First-principles data

bare Si(100), with buckled dimers (p(2×2)), one impact of a neutral 25 eV H atom, incident along the normal, aimed at a point 0.1 Å from the highest Si atom, on a line that passes 0.10 Å from Si at the top and 1.82 Å from Si 1.4 Å below the top, slab at 0 K, depths below the host's highest atom, negative above it
functional: r2SCAN molecular dynamics
remark: the pseudopotentials make the closest collision's repulsion too low; one trajectory, not a mean
depth of the projectile (at 0.1 fs): -3.06 Å
depth of the projectile (at 1 fs): -2.43 Å
depth of the projectile (at 1.9 fs): -1.80 Å
depth of the projectile (at 2.8 fs): -1.17 Å
depth of the projectile (at 3.9 fs): -0.63 Å
depth of the projectile (at 4.4 fs): -0.72 Å

gaseous RuO2H, name: hydridodioxoruthenium
functional: ωB97M-V without VV10//ωB97X-D3(BJ)
dipole moment: 1.31 D

amorphous phase of In-Ga-Zn-O with 2:1:1 cation stoichiometry, Ga atom (bonded to 4 O; to 5 O without the defect; 2.50 Å from the defect) at an O vacancy (charge +2; the missing O was bonded to 2 In and 2 Ga; nearest metals In at 2.2 Å, In at 2.5 Å, Ga at 2.5 Å, Ga at 2.6 Å and In at 3.0 Å)
functional: LAK on r2SCAN geometries
remark: such values missed their lab check; a learned potential made the glass; includes a lasting rearrangement of the glass; the sign means little, as η is near 1
quadrupole coupling C_Q of ⁷¹Ga: -17.6 MHz

OH-functionalized amorphous SiO2 at 4.1 OH/nm², etch step (*O)3SiF + CF4(g) → (*O)2SiF2 + *OCF3 (CF4 breaking the Si-O back bond), cleavage of the 1.63 Å bond of the Si initially coordinated by F at 1.56 Å and O at 1.61, 1.62 and 1.63 Å, cell area 1.45 nm²
functional: r2SCAN+rVV10
remark: one patch of a glass that a learned potential made; one site of one small amorphous model; the surface is metastable, as it has a lower form
highest occupied level of the slab (before the step, relative to vacuum): -8.03 eV
lowest unoccupied level of the slab (before the step, relative to vacuum): -1.87 eV
change in the cell's outward dipole (at the transition state, from the surface before the step): -0.37 e Å

MgO (magnesium monoxide), As_i migration, path: the lowest for long-range travel, charge -1
functional: PBEsol
remark: not checked against measurements
migration barrier: 0.94 eV
migration volume (positive if pressure raises the barrier): 3.6 Å³
slope of the migration barrier with tensile biaxial strain in the (001) plane (minimum over orientations): -166 meV/%
slope of the migration barrier with tensile biaxial strain in the (001) plane (maximum over orientations): 9 meV/%
slope of the migration barrier with tensile strain under uniaxial stress along [110] (minimum over orientations): -163 meV/%
slope of the migration barrier with tensile strain under uniaxial stress along [110] (maximum over orientations): 7 meV/%

TiN(111) having a complete layer of O at the next N positions with H on one O in three, as against amorphous HfO2 with 6.7 OH/nm², initial uptake of MoO2Cl2 after the inhibitor butylphosphonic acid (100 Pa; a layer with a one-molecule gap in each cell wherever it stays), 10 Pa precursor partial pressure
functional: transition-state theory on optB88-vdW//r2SCAN+rVV10 (no better than guessing on published processes)
remark: r2SCAN+rVV10 missed its lab check on sticking probabilities; first steps on ideal surfaces, not a film's selectivity; one patch of a glass that a learned potential made; the limits are for a further step that takes 1 s or no time; this approach missed its lab check on selectivity; uptake on HfO2 is rough; uptake on oxidised TiN is rough
lower limit of log10 of the uptake rate on oxidised TiN over that on HfO2 (250 °C): -1.2
lower limit of log10 of the uptake rate on oxidised TiN over that on HfO2 (400 °C): -1.4
lower limit of log10 of the uptake rate on oxidised TiN over that on HfO2 (550 °C): -1.2
upper limit of log10 of the uptake rate on oxidised TiN over that on HfO2 (250 °C): 2.9
upper limit of log10 of the uptake rate on oxidised TiN over that on HfO2 (400 °C): 3.4
upper limit of log10 of the uptake rate on oxidised TiN over that on HfO2 (550 °C): 3.7

wurtzite-structure GaN with 33.3% of its cation sites occupied by Er, cell and ions relaxed to zero stress, one Ga32Er16N48 SQS cell, single ferroelectric domain
functional: r2SCAN+rVV10
remark: not checked against measurements
elastic constant C11: 245 GPa
elastic constant C12: 131 GPa
elastic constant C13: 120 GPa
elastic constant C33: 221 GPa
elastic constant C44: 65 GPa

gas-phase reaction AlH2(NEtMe) → AlH3 + MeN=CHMe
functional: r2SCAN-D4//PBE0-D3(BJ)
remark: not checked against measurements
reaction enthalpy at 298 K: 173.3 kJ/mol

amorphous InGaZnO4 with a low mass density of 4.75 g cm⁻³, O vacancy (charge +1; the missing O was bonded to 1 In, 2 Ga and 1 Zn; nearest metals Ga at 1.9 Å, Ga at 2.1 Å, In at 2.3 Å, Zn at 2.5 Å and Ga at 2.9 Å)
functional: HSE06 on r2SCAN geometries
remark: not checked against measurements; a learned potential made the glass; this form is never the stable one in HSE06
standard deviation of the whole ESR pattern from In, Ga and H hyperfine splittings: 101.6 mT
standard deviation of the whole ESR pattern from In, Ga and H hyperfine splittings (without the nucleus that adds most): 31.8 mT
participation ratio of the spin (as a share of a cell of about 170 atoms): 0.033

W2C (tungsten hemicarbide) in P-31m, Co in solid solution, chemical-potential range limited by precipitation of the pure elements or by vacancies forming spontaneously, without other compounds as competing phases
functional: PBEsol on r2SCAN geometries
remark: the same calculation in r2SCAN missed its lab check; this route is in doubt
equilibrium activation energy of diffusion by W vacancies, from its most stable site (W-rich): 4.33 eV
equilibrium activation energy of diffusion by W vacancies, from its most stable site (C-rich): 4.22 eV

slab model of the antipolar orthorhombic Pbca HfO2 (001) surface (free-standing, 6 cation layers), H2O adsorbed on both surfaces at 5 per 52 Å² each, indexed to lattice parameters 10.0, 5.2 and 5.0 Å
functional: r2SCAN+rVV10
remark: not checked against measurements
mean bond length of O bound to 3 cations (at the surface): 2.09 Å
mean Bader charge of O bound to 3 cations (at the surface): -1.29 e
mean bond length of O bound to 4 cations (at the surface): 2.19 Å
mean Bader charge of O bound to 4 cations (at the surface): -1.35 e
mean bond length of OH bound to 1 cation (at the surface): 2.03 Å
mean Bader charge of OH bound to 1 cation (at the surface): -0.67 e

t-phase HfO2 (P42/nmc) with 3.12% Mg (cation-site basis) and 1.56% compensating O vacancies (O-site basis), coherent with the (001) plane of the polar phase at +1% biaxial strain, in its own most stable orientation, one SQS supercell (Hf31MgO63)
functional: LDA
remark: the same calculation in r2SCAN+rVV10 missed its lab check; the tetragonal cell is distorted, and is tetragonal only on average
energy relative to the polar Pca21 film: 56.9 meV per formula unit

Al (aluminium), Zr substitutional (Zr_Al)
functional: PBEsol
remark: this method missed its lab check
isotropic principal value of the elastic dipole (positive if it expands the crystal): 3.8 eV

Ru2Si in Pnma, Si self-interstitial (Si_i)
functional: r²SCAN
remark: a host atom left its site as it relaxed; may depend on the cell's size
relaxation volume (192-site supercell): 18.2 Å³
distance from the defect atom to the nearest Ru atom: 2.16 Å
Bader charge of the Si defect atom: 1.49 e

InGaZnO4 (R3m) with Lu on 6.25% of the Zn sites (7.7×10²⁰ cm⁻³), crystal with Ga and Zn in separate layers, periodic array of neutral dopants, at the undoped r2SCAN lattice, no spin-orbit coupling
functional: LAK on r2SCAN geometries
remark: the same calculation in HSE06 missed its lab check
Fermi level above the valence band edge: 3.015 eV
rise of the absorption edge: 1.046 eV
optical effective mass of the electrons: 0.396 m_e
unscreened plasma energy: 1.63 eV

bare TiN(100), reaction RuCp2 → C10H9Ru* + H* (by C-H scission, with the H going to the surface's N; RuCp2 = bis(cyclopentadienyl)ruthenium) at a full inhibitor layer of ethanol (bound by EtOH → C2H5O* + ½ H2; 6.7 per nm²), 1.78 nm² cell, gas at 10 Pa
functional: transition-state theory on r2SCAN+rVV10
remark: not checked against measurements; from a constrained structure, not a true saddle; the final products' energy is unknown; with estimated vibrations
log10 of the net rate per site in s⁻¹, ignoring competing reactions (150 °C): -41.8
log10 of the net rate per site in s⁻¹, ignoring competing reactions (250 °C): -33.7
log10 of the net rate per site in s⁻¹, ignoring competing reactions (350 °C): -28.2

single Ni atom on a suspended 1T-PtSe2 monolayer containing a single Pt vacancy
functional: rev-vdW-DF2 on r2SCAN+rVV10 geometries
remark: not checked against measurements; a much deeper state that heals the lattice may be missing; a lower state that displaces an atom of the sheet isn't counted
barrier to pass through the sheet from its deepest site: 1.19 eV

a-TiO2 with an OH site density of 4.1 sites/nm², reaction [C6H5N]H* + Ru(EtCp)2 → [C6H5N]Ru(EtCp)* + EtCpH (Ru(EtCp)2 = bis(ethylcyclopentadienyl)ruthenium) at a full inhibitor layer of aniline (bound by aniline + OH* → C6H6N* + H2O; 2.7 per nm²), 1.46 nm² periodic slab, gas held at 10 Pa
functional: transition-state theory on r2SCAN+rVV10
remark: not checked against measurements; one patch of a glass that a learned potential made; the separated products may be too high; with estimated vibrations
Arrhenius activation energy of desorption of the gaseous product (250 °C): 0.78 eV
log10 of the prefactor of desorption of the gaseous product in s⁻¹ (250 °C): 18.2
log10 of the rate constant of desorption of the gaseous product in s⁻¹ (250 °C): 10.7

the gas-phase dissociation IrH3⁻ → IrH2⁻ + H
functional: ωB97M-V//ωB97X-D3(BJ)
remark: not checked against measurements; a ground state's spin is unsure
dissociation energy at 0 K: 3.33 eV

MoOCl3 adsorbed on the Si-terminated (10-11) surface of hexagonal MoSi2
functional: rev-vdW-DF2
remark: some starts fell apart, so it may be short-lived
Mo-O bond length within the adsorbate: 1.99 Å

Cl-atom loss on electron ionization of gaseous AgCl(N2) (products: Ag(N2)⁺ + Cl + 2 e⁻)
functional: B2GP-PLYP-D3(BJ)//ωB97X-D3(BJ)
remark: not checked against measurements
thermochemical threshold energy at 0 K: 10.57 eV

hexagonal La2O3 in P-3m1, Si on La's site, charge +1, atom: O with 1 Si at 1.65 Å and 3 La at 2.66 to 2.81 Å, 1.6 Å from the defect
functional: HSE06 ΔSCF on r2SCAN geometries
remark: such values missed their lab check
core-level O 1s binding-energy shift (relative to the same site in the perfect crystal): 1.20 eV
core-level O 1s binding-energy shift (relative to the mean over O's sites in the perfect crystal): 1.33 eV

CH4(a) → CH3(a) + H(a) on the Mo(321) surface with a preadsorbed carbon density of 5.4 atoms/nm², lateral cell area: 1.11 nm²
functional: rev-vdW-DF2
remark: this method missed its lab check on clean surfaces' barriers; the surface itself rearranges; the layer rearranges into a lower form than its reference; the layer has a lower arrangement that the search missed; counts from the reactant's rearranged layer
activation barrier from the adsorbed reactant: 0.42 eV
reverse activation barrier from the separately adsorbed products: 1.60 eV

bare tungsten(110), bis(tert-butylimido)bis(dimethylamido)molybdenum adsorbed on a full inhibitor layer of butylphosphonic acid (bound by BuPO3H2 → PC4H10O3* + ½ H2; 5.4 per nm²), 1.48 nm² periodic slab, gas held at 10 Pa
functional: transition-state theory on optB88-vdW//r2SCAN+rVV10
remark: not checked against measurements; the reference layer relaxed to a lower form; with estimated vibrations
log10 of the equilibrium fractional coverage by the intact molecule, ignoring reactions (250 °C): -7.2